Computed values

compound  symmetry  system  functional  result
CoGe4  P3_121  -  DFT-PBEsol  C33 217.5 GPa; C44 62.37 GPa; ν (Hill average) 0.271; polycrystalline longitudinal elastic wave velocity vl 5.031 km s⁻¹; transverse acoustic velocity vT in polycrystalline form 2.819 km s⁻¹; ΘD (elastic) 371.6 K
ordered In0.4Al0.6As0.2Sb0.8  R3m  -  DFT-r2SCAN  C33 104.9 GPa; C44 25.61 GPa; ν (Hill average) 0.267; Vickers hardness (empirical model) 4.420 GPa; polycrystalline longitudinal elastic wave velocity vl 4.391 km s⁻¹; transverse acoustic velocity vT in polycrystalline form 2.475 km s⁻¹
Ba2Al2O5  P4/mmm  at 20 GPa  DFT-r2SCAN  C33 358.4 GPa; C44 118.6 GPa; ν (Hill average) 0.288; polycrystalline longitudinal elastic wave velocity vl 7.624 km s⁻¹; transverse acoustic velocity vT in polycrystalline form 4.161 km s⁻¹; ΘD (elastic) 604.9 K
YCrRh6  P4/mmm  -  DFT-r2SCAN  C33 311.9 GPa; C44 121.7 GPa; ν (Hill average) 0.279; polycrystalline longitudinal elastic wave velocity vl 5.796 km s⁻¹; transverse acoustic velocity vT in polycrystalline form 3.209 km s⁻¹; ΘD (elastic) 434.7 K